adsorbed CO on Ni/Si-terminated NiSi(111) was studied in rev-vdW-DF2, where its zero-point energy change on adsorption (ΔZPE) equals 0.06 eV, its q_ads (Bader) equals -0.80 e, its ΔΦ (after minus before adsorption) at one adsorbate per 1.16 nm² equals 0.24 eV and its highest-frequency harmonic mode of the adsorbate equals 1775 cm-1.
Within ωB97X-D3(BJ), gaseous Ru(PhEt)⁻ (quartet, anion of: (ethylbenzene)ruthenium) is found to have a Ru Hirshfeld charge of -0.37 e, a Hirshfeld charge on the ethylbenzene ligand of -0.63 e, a Hirshfeld spin on Ru of 2.77 and a Hirshfeld spin population on the ethylbenzene ligand of 0.22.
Within r²SCAN, a free-standing 0.43 nm thick (0001) film of tantalum nitride (P-6m2) (conduction along [1-100] at 300 K, 3 layers of atoms, each face ending in tantalum) (remark: not checked against measurements; magnetic here, unlike the bulk, perhaps spuriously; functionals differ widely on its moments) is found to have a ballistic conductance per unit width of 6.76 G₀/nm, a ballistic conductance per unit cross-sectional area of 1.21 ×10¹⁵ S/m², a ballistic conductance per area normalized to the bulk value of 33.8, a (σ/τ)/(σ/τ)_bulk at equal constant τ of 30.2 and a relative contribution of the majority spin channel to the total ballistic conductance of 26 %.
Within r²SCAN, Si substituting for Cu at the (112)[1-10] symmetric tilt grain boundary in θ-CuAl2 (1.21 solute atoms per nm²) (remark: may include another fault beside the boundary; a lower structure may exist; the solute's site lies off the boundary plane) is found to have a d_min(Si-Cu) of 2.37 Å, a d_min(Si-Al) of 2.55 Å and a normal expansion relative to the clean grain boundary of 0.06 Å.